Calculations on the (001) surface of MgCdO2 [Pmmn] (12.8 Å film) with r²SCAN yield a γ_surf of 1.36 J/m².